Computed values

formula	case	functional	remark	Eth (thermochemical, 0 K) [eV]
Mn(OH)(g) + e⁻ → Mn(g) + OH⁻(g)	-	CCSD(T)//ωB97X-D3(BJ)	not checked against measurements	1.57
the gas-phase dissociative ionization e⁻ + SbH2(SMe) → SbH2⁺ + SMe + 2 e⁻	-	ωB97M-V//ωB97X-D3(BJ)	not checked against measurements	10.96
the gas-phase dissociative electron attachment e⁻ + InMe2(OtBu) → InMe2 + OtBu⁻	-	B2GP-PLYP-D3(BJ)//ωB97X-D3(BJ)	not checked against measurements	1.72
gas-phase dissociative ionization e⁻ + ZrCpMe3 → ZrCpMe2⁺ + CH3 + 2 e⁻	-	B2GP-PLYP-D3(BJ)//ωB97X-D3(BJ)	not checked against measurements	8.95
gas-phase reaction e + SnBrI3 → SnBrI2 + I⁺ + 2e	-	ωB97M-V//ωB97X-D3(BJ)	not checked against measurements	12.55
gas-phase reaction e + HN3 → N2H + N⁺ + 2e	parent molecule: hydrazoic acid	CCSD(T)//ωB97X-D3(BJ)	-	18.77
gas-phase EI fragmentation COBr + e⁻ → [CBr]⁺ + O + 2e⁻	-	PBE0-D3(BJ)//ωB97X-D3(BJ)	not checked against measurements	16.49
dissociative attachment of a free electron to MoH4 (gas phase, products MoH3⁻ and H)	-	PBE0-D3(BJ)//ωB97X-D3(BJ)	not checked against measurements	1.24